{"compound": "NbRh", "space_group": "P4/mmm", "method": "r²SCAN+rVV10", "N(E) within ~0.2 eV of EF [states/eV per atom]": 0.786, "⟨vF⟩ [10⁵ m/s]": 6.303}
{"compound": "Ge4Si(1 0 0) surface", "space_group": "C2/m", "system": "11.6 Å film, hydrogen-capped", "method": "DFT-PBE", "E_vac − E_VBM [eV]": 4.6}
{"compound": "GeSi9", "space_group": "I-4m2", "system": "neutral vacancy on the germanium sublattice (V_{Ge}), 50-atom cell", "method": "GFN1-xTB (tight binding)", "calculated HOMO-LUMO energy gap ΔEHL [eV]": 0.000}
{"compound": "SnGeSi(0 0 1) surface", "space_group": "C2/m", "system": "10.6 Å film, hydrogen-capped", "method": "DFT-PBE", "E_vac − E_VBM [eV]": 4.6}
{"compound": "Al4In2As5P", "space_group": "Cm", "method": "PET-OMat-S (machine-learned potential)", "atomic volume [Å3/atom]": 25}
{"compound": "Nb4WCN4", "space_group": "P3m1", "system": "neutral vacancy on the niobium sublattice (V_{Nb}) (site 2 of 4), 40-atom cell", "method": "r²SCAN+rVV10", "N(E) within ~0.4 eV of EF [states/eV per atom]": 0.145}
{"compound": "tetradymite-type Bi2Te2Se", "system": "sheet, 3 layers", "experiment": "bulk Bi2Te2Se (R-3m): band gap 0.3 eV", "method": "HSEsol", "calculated Eg [eV]": 0.8}
{"compound": "epsilon-Ti2N(1 0 0) surface", "system": "9.9 Å film", "method": "DFT-PBE", "mean NN distance [Å]": 2.054, "slab thickness d between the centres of the outermost atoms [Å]": 8.881, "minimum nearest-neighbour distance [Å]": 1.977}
{"compound": "WMoAl10", "space_group": "P312", "system": "neutral Al vacancy (site 2 of 5), 36-atom cell, from the pure elements", "method": "DFT-r2SCAN", "formation enthalpy [eV]": 2.1}
{"compound": "zinc-blende AlP", "space_group": "F-43m", "experiment": "electronic permittivity 7.54, refractive index 3 (zincblende, 298 K)", "method": "DFT-PBEsol", "relative permittivity εr (electronic contribution, averaged over directions)": 8.334, "polarization-averaged long-wavelength refractive index": 2.887, "Δn (ne − no)": 0.000}
{"compound": "In2PSb", "space_group": "P3m1", "method": "DFT-r2SCAN", "remark": "doubtful", "N(E) within ~0.4 eV of EF [states/eV per atom]": 0.039}
{"compound": "BaSrHf2O6", "space_group": "I-42m", "method": "DFT-PBE", "formation energy from the elements [eV per atom]": -3.4}
{"compound": "hexagonal Li3P", "space_group": "P63/mmc", "system": "Si substituting for P, under +2% of biaxial strain in the (0001) plane, 1 in 18", "method": "DFT (LDA)", "remark": "doubtful: it includes the strain energy of another functional's geometry", "energy of substitution [eV]": 2.6}
{"compound": "GeSSe", "system": "neutral vacancy on the selenium sublattice (V_{Se}) in a sheet, under -1% of biaxial strain in its plane, 36-atom cell", "method": "DFT-r2SCAN", "remark": "doubtful", "total magnetization of the cell [μB]": 0.438, "largest atomic spin magnetic moment [μB]": 0.015}
{"compound": "beta-Ge3N4(0001) surface", "space_group": "P63/m", "system": "6.2 Å film", "method": "DFT-PBEsol", "surface energy per unit area [J m-2]": 2.1}
{"compound": "Mg2ZnO3", "space_group": "P21/m", "method": "DFT-PBEsol", "B0 [GPa]": 166}
{"compound": "rocksalt SrO", "space_group": "Fm-3m", "system": "nitrogen dopant on an oxygen site (N_{O}), 1 in 16", "method": "DFT (LDA)", "remark": "doubtful", "largest atomic spin magnetic moment [μB]": 0.704}
{"compound": "Cu2Al5", "space_group": "P-1", "system": "silicon dopant on an aluminum site (Si_{Al}) (next to 8 Al and 4 Cu), 1 in 25", "method": "DFT (LDA)", "energy of substitution [eV]": 0.5}
{"compound": "Y2TaNbO8", "space_group": "C2", "system": "neutral interstitial hydrogen (H_{i}), 24-atom cell, from the pure elements", "method": "AM05", "remark": "doubtful: it includes the strain energy of another functional's geometry", "formation enthalpy [eV]": 1.7}
{"compound": "NiAl", "space_group": "R-3m", "system": "under +1.6% of biaxial strain in the (0001) plane ({111} on the underlying cubic axes)", "method": "DFT-r2SCAN", "N(E) within ~0.4 eV of EF [states/eV per atom]": 0.455}
{"compound": "Hf3As2S3", "space_group": "P-62m", "system": "(10-10) surface, 18.6 Å film", "method": "DFT-PBE", "electron work function [eV]": 4.4}
{"compound": "Zn4Se2TeS(1 0 0) surface", "space_group": "I-42m", "system": "8.5 Å film", "method": "DFT-r2SCAN", "surface energy per unit area [J m-2]": 0.9}
{"compound": "Hf3N4", "space_group": "Fd-3m", "system": "neutral vacancy on the nitrogen sublattice (V_{N}), 28-atom cell, N-rich", "method": "DFT-PBEsol", "remark": "doubtful", "formation enthalpy [eV]": 3.9}
{"compound": "CdCl2-type CoCl2", "system": "sheet, 2 layers", "method": "rVV10", "mean NN distance [Å]": 2.455, "out-of-plane distance between the outermost atoms [Å]": 8.402, "average layer-to-layer distance [Å]": 5.714}